Simulation summary

DFT-HSE06 predicts that an O vacancy with 2 N in place of 2 O beside it near the interface of HfO2 on Si(001) (0.3 Å into the amorphous HfO2 from interface 1, the upper (001) face of Si against HfO2) (remark: one site in one model; its rebonding leaves an atom further out short of a bond; this method missed its lab check) has a Fermi contact coupling of 29Si at the atom carrying the most spin, charge state -1 of -298.3 MHz.
DFT-HSE06 predicts that interstitial H near the interface of Si3N4 on Si(111) (5.8 Å into the Si from interface 1, bonded to 2 Si at charge +1, bonded to 1 Si at charge -1) (remark: one site in one model; this method missed its lab check) has a Fermi contact coupling of 29Si at the atom carrying the most spin, charge state 0 of -130.2 MHz.
DFT-HSE06 predicts that V_O + F near the interface of m-HfO2(001) on amorphous SiO2 (interface 1, 0.2 Å deep in the monoclinic HfO2) (remark: one site in one model; the defect moves or rebonds away from this site; this method missed its lab check) has a Fermi contact coupling of 29Si at the atom carrying the most spin, charge state 0 of -1240.9 MHz.
DFT-HSE06 gives interstitial H near SiO2-covered polar faces of GaN (a-SiO2/GaN(0001) (Ga face) interface 1, 1.8 Å into the a-SiO2, 1 O bonded at q = +1, 1 Si bonded at q = -1) (remark: one site in one model; the H stays a proton, with its electrons on the stack's own atoms; this method missed its lab check) a Fermi contact coupling of 29Si at the atom carrying the most spin, charge state 0 of -734.1 MHz.
DFT-HSE06 gives a Si vacancy near the interface of ZrO2/SiO2 on Si(001) (1.7 Å into the Si from interface 1, the upper (001) face of Si against SiO2, at a site bonded to 4 Si) (remark: one site in one model; this method missed its lab check) a Fermi contact coupling of 29Si at the atom carrying the most spin, charge state -1 of -448.6 MHz.
DFT-HSE06 gives interstitial H near the interface of SiO2 on relaxed Si0.25Ge0.75(001) (distance to interface 2 = 1.5 Å, in a-SiO2, CN(O) = 1 at q = +1, CN(Si) = 1 at q = -1) (remark: one site in one model; the H stays a proton, with its electrons on the stack's own atoms; this method missed its lab check) a Fermi contact coupling of 29Si at the atom carrying the most spin, charge state 0 of -335.1 MHz.
DFT-HSE06 predicts that V_O near the m-ZrO2(001)/a-SiO2 interface (z = 1.9 Å into a-SiO2 (z = 0 at interface 2), bonding neighbors: 2 Si) (remark: one site in one model; this method missed its lab check) has a Fermi contact coupling of 29Si at the atom carrying the most spin, charge state +1 of -354.5 MHz.
DFT-HSE06 predicts that H interstitial close to the Si(001)/Si4O5N2 interface (on the a-Si4O5N2 side, 0.0 Å from interface 1, bonds to Si: 1 at charge +1, 1 at charge -1) (remark: one site in one model; its rebonding leaves an atom further out short of a bond; this method missed its lab check) has a Fermi contact coupling of 29Si at the atom carrying the most spin, charge state 0 of -253.4 MHz.